crystal & symmetry & case & method & remark & result \\
\hline
TaW7 & P4/mmm & -1% biaxial strain in the (100) plane & EAM (force field) & - & strain energy 5.513 meV atom⁻¹; half-trace of the in-plane stress tensor (compression negative) -5.607 GPa \\
monoclinic C$_2$H$_6$Cl$_2$SO & P2$_1$, No. 4 & - & DD-r2SCANH & - & theoretical smallest direct gap 5.197 eV \\
rhombohedral Cl6 Mn1 Ti1 & R-3, No. 148 & - & DFT (PBEsol) & doubtful & conduction-band effective mass 0.97 m_e \\
cubic Rh1 Zn7 & Fm-3m, No. 225 & - & DFT (PBEsol) & - & bulk modulus 125 GPa \\
cubic H6 Mg2 Ru1 & Fm-3m, No. 225 & 3 GPa & WC & - & conduction-band effective mass 0.70 m_e \\
PbGeSi4N8 & I-4 & +1.5% shear strain between [100] and [001] & HSE06 hybrid DFT & - & average nearest-neighbour interatomic distance 1.762 Å; minimum first-shell distance around Ge 1.888 Å; longest center-to-vertex distance in the Ge coordination polyhedron 1.903 Å \\
rhombohedral Cd1 Mg3 O6 W1 & R3m, No. 160 & - & PET-OMat-S (machine-learned potential) & - & elastic modulus C$_{44}$ 27.83 GPa; Poisson's ratio from the Hill-averaged bulk and shear moduli 0.374; longitudinal sound speed in the polycrystalline material 5.366 km/s; polycrystalline shear wave velocity 2.409 km/s; Θ$_D$ (elastic) 341.2 K \\
tetragonal Co2 Li1 Sb1 Se4 & I-42m, No. 121 & -0.5% (001) biaxial strain & PET-OMAD-S (machine-learned potential) & - & strain energy 0.114 meV atom⁻¹; half-trace of the in-plane stress tensor (compression negative) -0.171 GPa \\